DFT results

Q: What does DFT-LDA give for Cu2Pt2Co [R-3m]?
A: The N(E) within ~0.2 eV of EF is 0.795 states/eV per atom, the spin polarization P close to the Fermi level is -52.87 % and the largest on-site spin moment is 1.782 Bohr magnetons.

Q: What does v2-sregTM give for the (0 0 1) surface of AuBa2 [Fd-3m] (9.9 Å thick layer)?
A: The N(E) within ~0.2 eV of EF is 0.990 states/eV per atom.

Q: What does HSE06 hybrid DFT give for the (001) surface of Mg3ZnIn [C2/m] (9.3 Å film)?
A: The N(E) within ~0.2 eV of EF is 0.343 states/eV per atom.

Q: What does vdW-DF-cx give for a thin film exposing the (100) face of dihafnium silicide (~10 Å thick, outermost Hf replaced by Nb)?
A: The N(E) within ~0.2 eV of EF is 0.944 states/eV per atom.